Simulation summary

Nb2Os (P-3m1) by HSE12s (remark: without LO-TO splitting) => maximum zone-center phonon frequency (no LO-TO splitting) 264 cm⁻¹
BaGaSb (#156) by HSE12s => calculated band gap 0.4 eV
Sr2NbO4 (#139) by r2SCAN+SOC => mean atomic volume 15 A^3/atom
Ba2MgIn3 (#8), pressurized to 1.5 GPa by HSE12s+SOC => calculated band gap 0.0 eV
La2AuZnSi2 (#187) by r2SCAN meta-GGA => bulk modulus B 87 GPa
VCo (#221) by BLYP => net magnetization 1.0 μB per atom
CdSnF6 (#149) by DFT (PBEsol) (remark: without LO-TO splitting) => maximum zone-center phonon frequency (no LO-TO splitting) 575 cm⁻¹
CaHgI2 (#166), +3% equibiaxial strain in (11-20) by PET-OMat-S (machine-learned potential) => mean atomic volume 51 A^3/atom
Ag2AlBSe4 (#82) by r2SCAN+D3(BJ) (remark: doubtful: it includes the strain energy of another functional's geometry) => alloy formation enthalpy from the I-42d parent compounds AgAlSe2 and AgBSe2 9.681 meV per atom
Pd9In2Sn (#164) by HSE06 hybrid DFT => calculated band gap 0.0 eV
BaPdBiO6 (#149), constrained to the BaPdSbO6 lattice by r2SCAN meta-GGA (remark: without LO-TO splitting) => maximum zone-center phonon frequency (no LO-TO splitting) 619 cm⁻¹
Cs2PtF4Cl2 (#139), +2% uniaxial deformation along [001] by DFT (PBEsol) (remark: without LO-TO splitting) => maximum zone-center phonon frequency (no LO-TO splitting) 554 cm⁻¹